Formula	Symmetry	Case	expt.	Theory	Remark	Result
SrZn2F6	C2/m	-	-	PBEsol	-	CBM effective mass 0.54 m_0
LaCuGe	P-6m2	+0.75% biaxial strain in the (0001) plane	-	r2SCAN	without LO-TO splitting	highest Γ-point phonon frequency 205 cm⁻¹
Zr-Ta-Ti compound ZrTaTi6	Amm2, orthorhombic	-	-	r2SCAN	-	elastic Debye temperature θD 301.8 K
As1 C2 Hg1 Nb4	P-6m2, hexagonal	-	-	r2SCAN	-	volumetric mass density 9.226 g/cm3; avg. NN distance rNN 2.358 Å; unit cell dimension a 3.277 Å; lattice constant c 12.99 Å; avg. NN distance at the Hg site (6 neighbors) 3.035 Å
RbMoBr6	R-3m	-	-	HSE06	-	heat of formation -0.9 eV per atom
NpBr3	P63/m	-	-	HSE06+SOC	-	magnetization M 0.9 μB per atom
Y-Cu-Al compound Y5Cu4Al	P4/mmm, tetragonal	-	-	PBEsol	-	C33 114.1 GPa; C44 42.74 GPa; Hill-averaged Poisson ratio 0.283; polycrystalline longitudinal elastic wave velocity vl 4.658 km s⁻¹; S-wave velocity of the polycrystalline material 2.563 km s⁻¹; elastic Debye temperature θD 310.2 K
ordered Na0.5Li0.5RuSe3	C2, monoclinic	-	-	PBEsol	-	reflectance at 589 nm 37.48 %; n(589 nm) 3.112; imaginary part of the refractive index at 589 nm 1.732; n(193 nm) 1.774; imaginary part of the refractive index at 193 nm 1.496
Hf1 S1 Se1	Pm, monoclinic	-	-	SevenNet-0 (machine-learned potential)	doubtful: it includes the strain energy of another functional's geometry	heat of formation -1.5 eV per atom
rutile MgF2	P42/mnm	+1% biaxial strain in the (110) plane	unstrained MgF2 (P42/mnm): refractive index = 1.34 (polycrystal, at 5000 nm, pressed)	G0W0+BSE	-	binding energy Eb of the lowest-energy direct exciton 1.651 eV; energy of the first bright exciton 9.969 eV; n at 589 nm including e–h interaction 1.381
S1 Sb1	P-3m1, trigonal	-	-	rev-vdW-DF2	-	V/N 25 Å^3/atom
Pb5GeSn4	R3m	-	-	PET-MAD-S 1.6 (machine-learned potential)	-	Voigt–Reuss–Hill shear modulus 15.00 GPa; polycrystalline Young's modulus (Hill) 39.72 GPa; C11 60.77 GPa; C12 28.10 GPa; C13 24.41 GPa; C33 64.13 GPa
V-Ir-Rh compound V3IrRh	Cmcm, orthorhombic	-	-	PET-OMat-S (machine-learned potential)	-	S-wave velocity of the polycrystalline material 2.551 km s⁻¹; elastic Debye temperature θD 355.4 K
titanium platinum sulfide (Ti3PtS8)	R-3m, rhombohedral	(0001)-plane biaxial strain: +3%	-	HSE06+D3	-	V/N 21 Å^3/atom
Br1 Ir1 Te1	P3m1, trigonal	-	-	vdW-DF	-	bulk modulus 28 GPa
Ti3Si5C8	P3m1	+2% biaxial strain in the (11-20) plane	-	PBEsol	-	V/N 12 Å^3/atom
lead iodide	-	two-dimensional (2D) nanosheet	-	WC	-	EA 3.9 eV
Fe10Ga5Sn	Immm	-	-	PBEsol	-	N(E) within ~0.4 eV of EF 0.906 states/eV per atom; spin polarization near the Fermi level -52.26 %; maximum site-projected spin moment 2.140 μB
Co-Rh-Al compound Co2RhAl4	R-3m, rhombohedral	-	-	PBEsol	-	N(E) within ~0.2 eV of EF 0.609 states/eV per atom; Voigt–Reuss–Hill shear modulus 90.64 GPa; polycrystalline Young's modulus (Hill) 228.8 GPa; C11 299.3 GPa; C12 104.7 GPa; C13 89.33 GPa
As1 B8 P6 Sb1	Amm2, orthorhombic	under uniaxial strain of -3.6% in the [001] direction, other dimensions fixed	-	GFN1-xTB (tight binding)	-	direction-averaged hole mass mh (harmonic mean) 0.228 m_0; strain energy Es 14.91 meV atom⁻¹; uniaxial stress (+ tensile, − compressive) -10.71 GPa
Cs3 F1 H2	Cmcm, orthorhombic	-	-	GW (G0W0@PBEsol)	-	calculated smallest valence-to-conduction band gap at the same k-point 4.761 eV; median of the optical transition energies 13.14 eV
ruthenium germanide (RuGe4)	P3121, trigonal	-	-	SevenNet-0 (machine-learned potential)	-	bulk modulus 93 GPa
BaAl2O4	P6322	+2.4% biaxial strain in the (0001) plane	unstrained BaAl2O4 (P63): band gap = 5.8 eV (approximate)	LDA	-	calculated E_gap 3.6 eV
magnesium manganese copper nitride (MgMnCu2N)	P4/mmm, tetragonal	-	-	MACE-MPA-0 (machine-learned potential)	not the ground state	C44 54.20 GPa; Hill-averaged Poisson ratio 0.322; polycrystalline longitudinal elastic wave velocity vl 5.417 km s⁻¹; S-wave velocity of the polycrystalline material 2.777 km s⁻¹; elastic Debye temperature θD 398.6 K